The reaction Ru(EtCp)* + H2 → RuH(EtCp)* + H* (with that H on an atom that held the fragment) on amorphous TiO2 (4.1 OH per nm²) after chemisorption of (ethylcyclopentadienyl)(pyrrolyl)ruthenium as O-Ru(EtCp)* at O-H* sites with release of pyrrole (1.46 nm² cell, gas at 10 Pa) was studied in transition-state theory on r2SCAN+rVV10 (remark: not checked against measurements; one patch of a glass that a learned potential made; the path runs on past a lower product; the product can fall back, so it assumes a further step that takes 1 s; with estimated vibrations), where its common logarithm of the net per-site reaction rate in s⁻¹ at 150 °C, competition from other reactions ignored equals -20.2, its common logarithm of the net per-site reaction rate in s⁻¹ at 250 °C, competition from other reactions ignored equals -18.3, its common logarithm of the net per-site reaction rate in s⁻¹ at 350 °C, competition from other reactions ignored equals -17.0 and its common logarithm of the net per-site reaction rate in s⁻¹ at 450 °C, competition from other reactions ignored equals -16.0.
The reaction Hf(NMe2)4 → HfC8H24N4(H)* (in which the surface's O-H bond parts, with what it took from the surface in brackets; Hf(NMe2)4 = tetrakis(dimethylamido)hafnium) at a full inhibitor layer of isopropanol (bound by iPrOH + OH* → C3H7O* + H2O; 5.0 per nm²) on amorphous HfO2 surface bearing 6.7 OH groups per nm² (1.19 nm² cell, gas at 10 Pa) was studied in transition-state theory on rev-vdW-DF2//r2SCAN+rVV10 (remark: not checked against measurements; a product has no bond to the surface, and might desorb; one patch of a glass that a learned potential made; the product can fall back, so it assumes a further step that takes 1 s; with estimated vibrations), where its common logarithm of the net per-site reaction rate in s⁻¹ at 150 °C, competition from other reactions ignored equals -30.4, its common logarithm of the net per-site reaction rate in s⁻¹ at 250 °C, competition from other reactions ignored equals -28.6 and its common logarithm of the net per-site reaction rate in s⁻¹ at 350 °C, competition from other reactions ignored equals -27.3.
Within transition-state theory on HSE06-D3(BJ)//r2SCAN+rVV10, the reaction Ru(EtCp)* + H2 → RuH(EtCp)* + H* (with that H on an atom that held the fragment) on amorphous MoO3 with 4.1 OH per nm² (a model of molybdenum's native oxide), carrying the product of O-H* + Ru(EtCp)2 → O-Ru(EtCp)* + EtCpH (1.46 nm² cell, gas at 10 Pa) (remark: not checked against measurements; from a constrained structure, not a true saddle; its electronic state is in doubt; one patch of a glass that a learned potential made; the product can fall back, so it assumes a further step that takes 1 s; the reference surface relaxed to a lower form; with estimated vibrations) is found to have a common logarithm of the net per-site reaction rate in s⁻¹ at 150 °C, competition from other reactions ignored of -5.0, a common logarithm of the net per-site reaction rate in s⁻¹ at 250 °C, competition from other reactions ignored of -5.5, a common logarithm of the net per-site reaction rate in s⁻¹ at 350 °C, competition from other reactions ignored of -6.2 and a common logarithm of the net per-site reaction rate in s⁻¹ at 450 °C, competition from other reactions ignored of -6.8.
Within transition-state theory on r2SCAN+rVV10, the reaction [C6H6N]* + HfCp(OMe)3 → OMe* + [C6H6N]Hf(C5H5)(OMe)2 (HfCp(OMe)3 = (cyclopentadienyl)trimethoxohafnium) at a full inhibitor layer of aniline (bound by aniline → C6H6N* + ½ H2; 5.4 per nm²) on pristine Cu(111) (1.48 nm² cell, gas at 10 Pa) (remark: not checked against measurements; a surface atom is drawn up, over an unknown barrier; no saddle was found; the products lie above the transition state; with estimated vibrations) is found to have a common logarithm of the net per-site reaction rate in s⁻¹ at 150 °C, competition from other reactions ignored of -25.3, a common logarithm of the net per-site reaction rate in s⁻¹ at 250 °C, competition from other reactions ignored of -19.8 and a common logarithm of the net per-site reaction rate in s⁻¹ at 350 °C, competition from other reactions ignored of -16.0.
The reaction [C5H4N]* + MoF6 → F* + [C5H4N]MoF5* at a full inhibitor layer of pyridine (bound by pyridine → C5H4N* + ½ H2; 4.6 per nm²) on pristine Mo(110) (1.54 nm² cell, gas at 10 Pa) was studied in transition-state theory on rev-vdW-DF2//r2SCAN+rVV10 (remark: not checked against measurements; each molecule is taken to wait as the bound ion; from a constrained structure, not a true saddle; the adsorbed precursor is ionized, so this holds only at about one per cell; the product can fall back, so it assumes a further step that takes 1 s; with estimated vibrations), where its common logarithm of the net per-site reaction rate in s⁻¹ at 250 °C, competition from other reactions ignored equals -9.7, its common logarithm of the net per-site reaction rate in s⁻¹ at 400 °C, competition from other reactions ignored equals -7.7 and its common logarithm of the net per-site reaction rate in s⁻¹ at 550 °C, competition from other reactions ignored equals -6.7.
The reaction SiH3(NSi2H6) → SiH3* + NSi2H6* at a full inhibitor layer of aniline (bound by aniline → C6H6N* + ½ H2; 2.7 per nm²) on bare W(110) (1.48 nm² cell, gas at 10 Pa) was studied in transition-state theory on optB88-vdW//r2SCAN+rVV10 (remark: not checked against measurements; an unconfirmed saddle; other bonds change too; the product can fall back, so it assumes a further step that takes 1 s; the true top may be higher; with estimated vibrations), where its common logarithm of the net per-site reaction rate in s⁻¹ at 150 °C, competition from other reactions ignored equals -6.4, its common logarithm of the net per-site reaction rate in s⁻¹ at 250 °C, competition from other reactions ignored equals -8.6 and its common logarithm of the net per-site reaction rate in s⁻¹ at 350 °C, competition from other reactions ignored equals -10.0.
Within transition-state theory on ωB97M-V//r2SCAN+rVV10, the reaction N-H* + Hf(OtBu)4 → N-Hf(OtBu)3* + tBuOH (Hf(OtBu)4 = tetrakis(tert-butoxo)hafnium) on amorphous Si2N2O with 1.7 NH2, 3.4 OH and 3.4 NH per nm² (1.18 nm² cell, gas at 10 Pa) (remark: r2SCAN+rVV10 missed its lab check on sticking probabilities; a lower, reacted state exists; crowded by its periodic images; its edge-sharing tetrahedra may be unusually reactive; one patch of a glass that a learned potential made; the slab has a lower form; with estimated vibrations) is found to have a common logarithm of the net per-site reaction rate in s⁻¹ at 150 °C, competition from other reactions ignored of 2.3, a common logarithm of the net per-site reaction rate in s⁻¹ at 250 °C, competition from other reactions ignored of 0.7, a common logarithm of the net per-site reaction rate in s⁻¹ at 350 °C, competition from other reactions ignored of -0.4 and a common logarithm of the net per-site reaction rate in s⁻¹ at 450 °C, competition from other reactions ignored of -1.1.
The reaction O-H* + Hf(NMe2)4 → O-Hf(NMe2)3* + HNMe2 (Hf(NMe2)4 = tetrakis(dimethylamido)hafnium) at a full inhibitor layer of bis(dimethylamino)dimethylsilane (bound by SiMe2(NMe2)2 + H* → SiC4H12N* + C2H7N; 2.8 per nm²) on w-CoO(0001) with a bridging OH density of 5.7 × 10¹⁴ cm⁻² (Co native oxide model) (1.40 nm² cell, gas at 10 Pa) was studied in transition-state theory on r2SCAN+rVV10 (remark: not checked against measurements; from a constrained structure, not a true saddle; the final products' energy is unknown; with estimated vibrations), where its common logarithm of the net per-site reaction rate in s⁻¹ at 150 °C, competition from other reactions ignored equals -63.8, its common logarithm of the net per-site reaction rate in s⁻¹ at 250 °C, competition from other reactions ignored equals -52.7 and its common logarithm of the net per-site reaction rate in s⁻¹ at 350 °C, competition from other reactions ignored equals -45.1.
The reaction SiCl4 → SiCl3* + Cl* on clean Si(100)-p(2×2) with buckled dimers (1.18 nm² cell, gas at 10 Pa) was studied in transition-state theory on rev-vdW-DF2//r2SCAN+rVV10 (remark: this method missed its lab check on sticking probabilities; a lower path may exist; the path was followed in a higher electronic state; the product may have a lower form), where its common logarithm of the net per-site reaction rate in s⁻¹ at 150 °C, competition from other reactions ignored equals 1.2.
Within transition-state theory on HSE06-D3(BJ)//r2SCAN+rVV10, the reaction F* + HfCl4 → Cl* + HfFCl3 at a full inhibitor layer of (dimethylamino)trimethylsilane (bound by SiMe3(NMe2) → SiMe3(NMe2)*; 0.9 per nm²) on a-Al2O3 with 7.2 F/nm² (1.11 nm² cell, gas at 10 Pa) (remark: not checked against measurements; from a constrained structure, not a true saddle; one patch of a glass that a learned potential made; the slab has a lower form; with estimated vibrations) is found to have a common logarithm of the net per-site reaction rate in s⁻¹ at 150 °C, competition from other reactions ignored of 1.6, a common logarithm of the net per-site reaction rate in s⁻¹ at 250 °C, competition from other reactions ignored of 4.0 and a common logarithm of the net per-site reaction rate in s⁻¹ at 350 °C, competition from other reactions ignored of 4.0.
The reaction O-H* + Ru(acac)2(CO)2 → O-Ru(acac)(CO)2* + Hacac (Ru(acac)2(CO)2 = bis(acetylacetonato)dicarbonylruthenium) at a full inhibitor layer of bis(dimethylamino)dimethylsilane (bound by SiMe2(NMe2)2 + H* → SiC4H12N* + C2H7N; 2.1 per nm²) on amorphous SiO2 surface bearing 4.1 OH groups per nm² (1.45 nm² cell, gas at 10 Pa) was studied in transition-state theory on rev-vdW-DF2//r2SCAN+rVV10 (remark: not checked against measurements; from a constrained structure, not a true saddle; one patch of a glass that a learned potential made; the slab has a lower form; the top may be a constrained point on the way into the layer; with estimated vibrations), where its common logarithm of the net per-site reaction rate in s⁻¹ at 150 °C, competition from other reactions ignored equals -22.3, its common logarithm of the net per-site reaction rate in s⁻¹ at 250 °C, competition from other reactions ignored equals -18.8 and its common logarithm of the net per-site reaction rate in s⁻¹ at 350 °C, competition from other reactions ignored equals -16.5.
Within transition-state theory on optB88-vdW//r2SCAN+rVV10, the reaction O-H* + MoCl5 → O-MoCl4* + HCl at a full inhibitor layer of aniline (bound by aniline + OH* → C6H6N* + H2O; 3.3 per nm²) on hydroxylated hexagonal La2O3(0001), with 10.0 OH per nm² (1.20 nm² cell, gas at 10 Pa) (remark: not checked against measurements; a surface atom is drawn up, over an unknown barrier; from a constrained structure, not a true saddle; other bonds change too; the adsorbed precursor is ionized, so this holds only at about one per cell; the reference layer relaxed to a lower form; the slab has a lower form; the surface has many forms, and lower ones may exist; the true top may be higher; with estimated vibrations) is found to have a common logarithm of the net per-site reaction rate in s⁻¹ at 250 °C, competition from other reactions ignored of -3.8, a common logarithm of the net per-site reaction rate in s⁻¹ at 400 °C, competition from other reactions ignored of -3.3 and a common logarithm of the net per-site reaction rate in s⁻¹ at 550 °C, competition from other reactions ignored of -3.0.
The reaction RuCpEt(CO)2 → C9H9O2Ru* + H* (by C-H scission; RuCpEt(CO)2 = dicarbonyl(cyclopentadienyl)(ethyl)ruthenium) on disordered RuO2 layer on Ru(0001), with 3.8 OH per nm² (a model of ruthenium's native oxide) (1.57 nm² cell, gas at 10 Pa) was studied in transition-state theory on r2SCAN+rVV10 (remark: this method missed its lab check on sticking probabilities; one patch of a glass that a learned potential made; the product can fall back, so it assumes a further step that takes 1 s), where its common logarithm of the net per-site reaction rate in s⁻¹ at 150 °C, competition from other reactions ignored equals 3.0, its common logarithm of the net per-site reaction rate in s⁻¹ at 250 °C, competition from other reactions ignored equals 0.7, its common logarithm of the net per-site reaction rate in s⁻¹ at 350 °C, competition from other reactions ignored equals -1.7 and its common logarithm of the net per-site reaction rate in s⁻¹ at 450 °C, competition from other reactions ignored equals -3.5.
The reaction MoCl5 → MoCl4* + Cl* at a full inhibitor layer of aniline (bound by aniline → C6H6N* + H*; 4.5 per nm²) on bare C54-TiSi2(001) slab (1.57 nm² cell, gas at 10 Pa) was studied in transition-state theory on r2SCAN+rVV10 (remark: not checked against measurements; from a constrained structure, not a true saddle; other bonds change too; the adsorbed precursor is ionized, so this holds only at about one per cell; the inhibitors move aside, over an unknown barrier; the product can fall back, so it assumes a further step that takes 1 s; the slab has a lower form; the top may be a constrained point on the way into the layer; with estimated vibrations), where its common logarithm of the net per-site reaction rate in s⁻¹ at 250 °C, competition from other reactions ignored equals -17.4 and its common logarithm of the net per-site reaction rate in s⁻¹ at 400 °C, competition from other reactions ignored equals -14.0.
The reaction N-H* + HfCp(NMe2)3 → N-Hf(NMe2)3* + CpH (HfCp(NMe2)3 = (cyclopentadienyl)tris(dimethylamido)hafnium) on (111) face of TiN with a complete NH adlayer in the bulk-continuation nitrogen sites (0.93 nm² cell, gas at 10 Pa) was studied in transition-state theory on optB88-vdW//r2SCAN+rVV10 (remark: r2SCAN+rVV10 missed its lab check on sticking probabilities; crowded by its periodic images; with estimated vibrations), where its common logarithm of the net per-site reaction rate in s⁻¹ at 150 °C, competition from other reactions ignored equals -18.7, its common logarithm of the net per-site reaction rate in s⁻¹ at 250 °C, competition from other reactions ignored equals -16.1, its common logarithm of the net per-site reaction rate in s⁻¹ at 350 °C, competition from other reactions ignored equals -14.4 and its common logarithm of the net per-site reaction rate in s⁻¹ at 450 °C, competition from other reactions ignored equals -13.2.
The reaction C2H3O2* + H2 → AcOH + H* at a full inhibitor layer of acetic acid (bound by AcOH → C2H3O2* + ½ H2; 7.2 per nm²) on pristine Pt(111) (1.67 nm² cell, gas at 10 Pa) was studied in transition-state theory on rev-vdW-DF2//r2SCAN+rVV10 (remark: r2SCAN+rVV10 missed its lab check on layers' densities and losses; a bond of the adsorbed molecule is much longer than in the gas), where its common logarithm of the net per-site reaction rate in s⁻¹ at 150 °C, competition from other reactions ignored equals 0.0, its common logarithm of the net per-site reaction rate in s⁻¹ at 250 °C, competition from other reactions ignored equals 0.6, its common logarithm of the net per-site reaction rate in s⁻¹ at 350 °C, competition from other reactions ignored equals 1.0 and its common logarithm of the net per-site reaction rate in s⁻¹ at 450 °C, competition from other reactions ignored equals 1.2.
The reaction Ru(EtCp)2 → C14H17Ru* + H* (by C-H scission; Ru(EtCp)2 = bis(ethylcyclopentadienyl)ruthenium) at a full inhibitor layer of imidazole (bound by imidazole → C3H3N2* + ½ H2; 4.4 per nm²), less one molecule per cell, on bare Ru(0001) (1.57 nm² cell, gas at 10 Pa) was studied in transition-state theory on rev-vdW-DF2//r2SCAN+rVV10 (remark: not checked against measurements; assumes that the H is carried off; with estimated vibrations), where its common logarithm of the net per-site reaction rate in s⁻¹ at 150 °C, competition from other reactions ignored equals 2.3, its common logarithm of the net per-site reaction rate in s⁻¹ at 250 °C, competition from other reactions ignored equals 1.6 and its common logarithm of the net per-site reaction rate in s⁻¹ at 350 °C, competition from other reactions ignored equals 1.2.
The reaction SiMe3(NMe2) → C5H14NSi* + H* (by C-H scission; SiMe3(NMe2) = (dimethylamino)trimethylsilane) on pristine Rh(111) (0.99 nm² cell, gas at 10 Pa) was studied in transition-state theory on rev-vdW-DF2//r2SCAN+rVV10 (remark: this method missed its lab check on sticking probabilities; assumes that the H is carried off; its electronic state is in doubt; r2SCAN+rVV10's magnetism here may be an artefact; with estimated vibrations), where its common logarithm of the net per-site reaction rate in s⁻¹ at 150 °C, competition from other reactions ignored equals 4.4, its common logarithm of the net per-site reaction rate in s⁻¹ at 250 °C, competition from other reactions ignored equals 4.3, its common logarithm of the net per-site reaction rate in s⁻¹ at 350 °C, competition from other reactions ignored equals 4.1 and its common logarithm of the net per-site reaction rate in s⁻¹ at 450 °C, competition from other reactions ignored equals 3.6.
The reaction Ge-H* + MoOCl4 → Ge-Cl* + MoHOCl3 on H-terminated Ge(100)-(2×1), one H per surface dimer atom (1.28 nm² cell, gas at 10 Pa) was studied in transition-state theory on r2SCAN+rVV10 (remark: this method missed its lab check on sticking probabilities; an electron probably moves on adsorption), where its common logarithm of the net per-site reaction rate in s⁻¹ at 150 °C, competition from other reactions ignored equals 0.1, its common logarithm of the net per-site reaction rate in s⁻¹ at 250 °C, competition from other reactions ignored equals 0.0, its common logarithm of the net per-site reaction rate in s⁻¹ at 350 °C, competition from other reactions ignored equals 0.0 and its common logarithm of the net per-site reaction rate in s⁻¹ at 450 °C, competition from other reactions ignored equals 0.0.
The reaction Mo(PhEt)2 → C16H19Mo* + H* (by C-H scission, on the surface's metal atoms; Mo(PhEt)2 = bis(ethylbenzene)molybdenum) on bare cubic TaN(100), distorted (1.54 nm² cell, gas at 10 Pa) was studied in transition-state theory on r2SCAN+rVV10 (remark: this method missed its lab check on sticking probabilities; a higher saddle may lie on the way; a structure isn't fully relaxed; the adsorbed molecule has a nearly broken bond; the ideal slab's distortion is peculiar to this cell), where its common logarithm of the net per-site reaction rate in s⁻¹ at 150 °C, competition from other reactions ignored equals 4.2, its common logarithm of the net per-site reaction rate in s⁻¹ at 250 °C, competition from other reactions ignored equals 4.1, its common logarithm of the net per-site reaction rate in s⁻¹ at 350 °C, competition from other reactions ignored equals 4.1 and its common logarithm of the net per-site reaction rate in s⁻¹ at 450 °C, competition from other reactions ignored equals 4.0.
The reaction N-H* + Ni(dmap)2 → N-Ni(dmap)* + Hdmap (Ni(dmap)2 = bis(1-dimethylamino-2-propoxo)nickel) on amorphous Si3N4 with 4.3 NH2 and 4.3 NH per nm² (2.33 nm² cell, gas at 10 Pa) was studied in transition-state theory on optB88-vdW//r2SCAN+rVV10 (remark: r2SCAN+rVV10 missed its lab check on sticking probabilities; a lower, reacted state exists; a structure isn't fully relaxed; an upper limit; its edge-sharing tetrahedra may be unusually reactive; its electronic state is in doubt; one patch of a glass that a learned potential made; the slab has a lower form), where its common logarithm of the net per-site reaction rate in s⁻¹ at 150 °C, competition from other reactions ignored equals -1.9, its common logarithm of the net per-site reaction rate in s⁻¹ at 250 °C, competition from other reactions ignored equals -0.1, its common logarithm of the net per-site reaction rate in s⁻¹ at 350 °C, competition from other reactions ignored equals 0.0 and its common logarithm of the net per-site reaction rate in s⁻¹ at 450 °C, competition from other reactions ignored equals -0.1.
Within transition-state theory on r2SCAN+rVV10, the reaction butanal → butanal* (bound by its C and its O, with one of the surface's OH pulled off it and onto the C) on Cu2O(100) surface bearing 5.6 bridging OH groups per nm², representing the native oxide of copper (1.43 nm² cell, gas at 10 Pa) (remark: this method missed its lab check on sticking probabilities; the product can fall back, so it assumes a further step that takes 1 s) is found to have a common logarithm of the net per-site reaction rate in s⁻¹ at 150 °C, competition from other reactions ignored of -4.5, a common logarithm of the net per-site reaction rate in s⁻¹ at 250 °C, competition from other reactions ignored of -6.4, a common logarithm of the net per-site reaction rate in s⁻¹ at 350 °C, competition from other reactions ignored of -7.7 and a common logarithm of the net per-site reaction rate in s⁻¹ at 450 °C, competition from other reactions ignored of -8.6.
The reaction Hf(NEtMe)4 → Hf(NEtMe)3* + NEtMe* (Hf(NEtMe)4 = tetrakis(ethylmethylamido)hafnium) on amorphous InGaZnO4 surface bearing 6.9 OH groups per nm² (2.33 nm² cell, gas at 10 Pa) was studied in transition-state theory on HSE06-D3(BJ)//r2SCAN+rVV10 (remark: r2SCAN+rVV10 missed its lab check on sticking probabilities; a higher saddle may lie on the way; a lower path may exist; includes a rearrangement of the surface; one patch of a glass that a learned potential made; the adsorbed molecule has a nearly broken bond; the product can fall back, so it assumes a further step that takes 1 s; the slab has a lower form; with estimated vibrations), where its common logarithm of the net per-site reaction rate in s⁻¹ at 150 °C, competition from other reactions ignored equals -9.1, its common logarithm of the net per-site reaction rate in s⁻¹ at 250 °C, competition from other reactions ignored equals -7.4, its common logarithm of the net per-site reaction rate in s⁻¹ at 350 °C, competition from other reactions ignored equals -6.3 and its common logarithm of the net per-site reaction rate in s⁻¹ at 450 °C, competition from other reactions ignored equals -6.9.